Calculated properties

## polar orthorhombic ZrO$_{2}$, tin substituting for zirconium
r2SCAN with HSE06 band edges results
remark: further charges may be stable
(−2/0) CTL above the VBM: 4.35 eV
(−2/0) CTL below the CBM: 1.15 eV

## Ba2GeP2 (P21/c), (11-1) surface, ending in P over Ba, from the bulk band edges
DFT-HSE06 results
EA: 2.17 eV

## cubic Ga$_{4}$AsP$_{3}$ (P$\bar{4}$3m, No. 215), arsenic on the gallium site
DFT-HSE06 results
(+1/+2) CTL above the VBM: 0.74 eV
(+1/+2) CTL below the CBM: 1.20 eV
(0/+1) CTL above the VBM: 1.11 eV
donor ionization energy (0/+1): 0.84 eV

## B2 PdCu, (111) surface plane, terminated by a half layer of Pd over Cu
DFT-r2SCAN results
workfunction: 4.66 eV

## HfSiO4 (I41/amd), O vacancy
DFT-HSE06 results
(0/+2) CTL above the VBM: 3.34 eV
(0/+2) CTL below the CBM: 3.90 eV
(−2/0) CTL above the VBM: 6.35 eV
(−2/0) CTL below the CBM: 0.89 eV

## tetragonal Sr$_{3}$Ga$_{2}$O$_{6}$ (I4/mmm, No. 139), gallium on the strontium site, site 2a at 0 0 0, in the growth that favours it most
r2SCAN with HSE06 band edges results
defect formation enthalpy with the Fermi energy at midgap: 1.02 eV

## half-Heusler MgNiSb, (111) surface plane, terminated by Mg over Ni
DFT-r2SCAN results
workfunction: 2.92 eV

## orthorhombic PrCrB$_{4}$ (Pbam, No. 55), (110) surface plane, terminated by PrB over B
DFT-r2SCAN results
mean in-plane tensile surface stress: 2.3 N/m